Simulation summary

crystal	case	method	remark	intensity-weighted band centre (harmonic) [cm⁻¹]
amorphous SiO2 surface with 4.1 OH groups per nm²	band of the O-H stretch of OH bonded to Si (2 modes per cell) at the reacting site after the step O-H* + O-Ru(C5H5)* → (O)2Ru* + CpH (earlier: RuCp2 binds at O-H and loses Cp as CpH), lateral cell size 1.5 nm²	DFT-PBEsol	such values missed their lab check in r2SCAN+rVV10; one small patch, and a learned potential made the glass; the product may have lower forms	3742